one extra H2O molecule (intact or dissociated into two OH groups) in low-density a-InGaZnO4 (4.75 g/cm³), at a site beside a void where it rests at charge 0 as two hydroxyls, with O bonded to In at 2.08 Å, In at 2.10 Å, and O bonded to In at 2.03 Å, Fermi level at the conduction band minimum, against water vapour by HSE (remark: a learned potential made the glass; not checked against measurements, and a related check on crystals missed; without dispersion; one site in one model) -> energy required to form the defect in charge state 0 -1.64 eV
α-cristobalite SiO2(101) with 4.9 single silanols per nm², surface O atom (bonded to Si, and to Al of the adsorbate; 0.4 Å below the adsorbate-free surface's top heavy atom) beside the adsorbed product of the step Al-O-H* + Hf(NMe2)4 → Al-O-Hf(NMe2)3* + HNMe2 (earlier: AlMe3 monomer binds at O-H and loses Me as CH4, then H2O replaces the grafted group's Me with OH, releasing CH4 (twice)), coverage 0.61 per nm² by PBEsol ΔSCF on r2SCAN+rVV10 geometries (remark: its lab check passed, but had no case like this; the product may have lower forms) -> O 1s core-electron binding energy (CEBE) from the adsorbate-free substrate's vacuum level on a scale anchored to one measured line 536.92 eV, E_B(O 1s) − E_B(substrate O 1s) -1.03 eV